We ran DD-RSH-CAM with spin-orbit coupling on GeSi$_{2}$C$_{3}$ (Cmc2$_{1}$) and found that its calculated energy band gap is 3.5 eV.
We ran HSE06 on LiZnGeVN4 (I-4) and found that its calculated energy band gap is 2.7 eV.
We ran HSE06 on RbCuTe (P4/nmm) and found that its calculated energy band gap is 1.6 eV.
When Mg$_{3}$HgO$_{2}$F$_{4}$ (C2/m) is calculated with HSE06, the calculated energy band gap is 5.5 eV.
When Ge$_{2}$Si (Imma) is calculated with HSE06, the calculated energy band gap is 1.0 eV.
When Zn3BeTe4 (Pmn21) is calculated with HSE06 with spin-orbit coupling, the calculated energy band gap is 2.3 eV.
We ran r2SCAN+rVV10 on Bi$_{4}$As$_{2}$Se$_{3}$ (P$\bar{3}$m1) and found that its calculated energy band gap is 0.5 eV.
When Mg$_{10}$Sb$_{2}$Te$_{7}$ (I$\bar{4}$m2) is calculated with HSE06, the calculated energy band gap is 2.1 eV.
When Al$_{2}$HfO$_{5}$ (Pbam) is calculated with HSE06, the calculated energy band gap is 5.2 eV.
When Cu3Ga2IrO6 (C2/m) is calculated with HSE06, the calculated energy band gap is 2.3 eV.
When KNdW2O8 (I-4) is calculated with r2SCAN (remark: 4f levels left out), the calculated energy band gap is 4.4 eV.
When Ti$_{2}$WRe (Fm$\bar{3}$m) is calculated with r2SCAN, the calculated energy band gap is 0.0 eV.
We ran HSEsol on Li$_{2}$CaZrF$_{8}$ (I$\bar{4}$) and found that its calculated energy band gap is 8.7 eV.
We ran r2SCANh on Ag$_{15}$Ge$_{2}$P$_{15}$N$_{32}$ (P1) and found that its calculated energy band gap is 2.8 eV.
When Ba$_{6}$Mo$_{5}$O$_{20}$(BO$_{3}$) (P$\bar{1}$) is calculated with r2SCANh, the calculated energy band gap is 2.4 eV.
When Cu$_{2}$ZnSiTe$_{2}$S$_{2}$ (C2) is calculated with HSE06 with spin-orbit coupling, the calculated energy band gap is 1.7 eV.
When GaAlSe$_{3}$ (I4$_{1}$/amd) is calculated with r2SCAN+rVV10, the calculated energy band gap is 1.2 eV.
When Cu$_{2}$SiSe$_{3}$ (Cmc2$_{1}$) is calculated with r2SCAN+rVV10, the calculated energy band gap is 0.9 eV.
When MgZn$_{2}$Be$_{3}$S$_{6}$ (Pna2$_{1}$) is calculated with HSE06, the calculated energy band gap is 4.8 eV.
When Sm$_{2}$SiO$_{4}$(SeO$_{4}$) (P$\bar{1}$) is calculated with HSE06 (remark: 4f levels left out), the calculated energy band gap is 4.6 eV.
When Rb2CaCdF6 (P4/nbm) is calculated with r2SCAN, the calculated energy band gap is 4.5 eV.
We ran HSE06 on TlBr2Cl (Pnna) and found that its calculated energy band gap is 2.2 eV.
We ran r2SCAN on SrHfPd$_{2}$ (P4/mmm) and found that its calculated energy band gap is 0.0 eV.
We ran HSE06 on KBeP (P6$_{3}$/mmc) and found that its calculated energy band gap is 1.8 eV.